Computed values

PBEsol on HSE06 geometries gives the complex formed by a gallium vacancy and a tellurium substitutional on phosphorus in zincblende gallium phosphide (charge -1, spin 1/2, about Cs symmetry, nucleus: P with 4 Ga at 2.36 to 2.38 Å, 3.79 Å from the atom with the most spin, mean of 2 alike) (remark: the isotropic part lacks core polarization; in a test radical the isotropic part was over 25% off the all-electron value) an isotropic ³¹P hyperfine coupling constant of 35.4 MHz and a dipolar ³¹P hyperfine coupling T (A∥ = A_iso + 2T) of 18.2 MHz.